Si, substitutional Mn dopant (MnSi), charge -1, spin 2, about Cs symmetry, nucleus: Si with 3 Si at 2.33 to 2.36 Å and 1 Mn at 2.47 Å, 2.47 Å from the atom with the most spin | r2SCAN on HSE06 geometries (remark: may be spin-contaminated; the isotropic part lacks core polarization) | Fermi-contact hyperfine coupling a for silicon-29: 38.8 MHz | anisotropic ²⁹Si hyperfine constant b (A∥ = a + 2b): 5.04 MHz